DFT results

[EAM (force field)] (110) tetragonal Ag9Cu surface [P4/mmm], slab thickness = 4.1 Å: surface formation energy = 0.98 J/m^2
[HISS] (110) orthorhombic K3NbSe2Te2 surface [Fmm2], slab thickness = 8.1 Å: electron affinity = 3.34 eV
[HSE12] Cu2HgSnSe2S2 [Fmm2]: calculated band gap Eg = 0.86 eV
[DFT-PBEsol] monoclinic Au2Ag3 [C2/m], neutral B interstitial, calculated in a cell of 30 atoms: density of electronic states g(E) within roughly 0.4 eV on either side of the Fermi level = 0.280 states/eV per atom